bare anatase TiO2(101), ordered monolayer of the carboxylic acid C13H23F3O2 (R-COOH → RCOO* + H*, R = 12,12,12-trifluorododecyl, H* on a surface anion)
functional: optB88-vdW on rev-vdW-DF2 geometries
remark: this kind of calculation missed its lab check; at one density or more, protons moved, so the layer isn't quite the equation's product
packing density with the lowest energy per molecule among 2.58, 3.45 and 3.88: 3.45 molecules/nm²

Pb single atom + V_S(top) + V_S(bottom), nearest pair, in free-standing 1T-TiS2 monolayer
functional: HSE06+rVV10 on r2SCAN+rVV10 geometries
remark: the same calculation in r2SCAN+rVV10 missed its lab check; the empty opening is metastable
binding energy at the most stable site, relative to the free atom (positive = bound): 3.03 eV
energy at the top of the pass-through barrier, relative to the atom far from the sheet: -1.47 eV
relative energy of the deepest site (zero: adatom on pristine sheet): -0.02 eV
ΔETS for passing through the sheet (ref. adatom on pristine sheet): 1.54 eV

TaN (space group P-6m2), interstitial Ar, most stable site, Ar takes a site of N and pushes that atom out, Ar next to 6 Ta and 4 N, host N displaced off the lattice sites, Ar taken from Ar gas
functional: RPBE on rescaled r2SCAN geometries
remark: not checked against measurements; the small cell strains the interstitial, raising its energy; a lower, broken-up form of the interstitial isn't counted
solution energy without ZPE correction: 16.89 eV
energy of dissolution (r2SCAN ZPVE included): 16.96 eV

(101)-oriented alpha-cristobalite SiO2 with 4.9 surface NH2 sites per nm², band of the symmetric N-H stretch of weakly hydrogen-bonded NH2 bonded to Si (2 modes per cell) at the reacting site after the step N-H* + HfCl4 → N-HfCl3* + HCl, 1.6 nm² cell
functional: HSE06-D3(BJ)
remark: not checked against measurements; one of several forms of this termination; the product may have lower forms
IR band intensity per simulation cell (electric field along the surface normal): 8.9 km/mol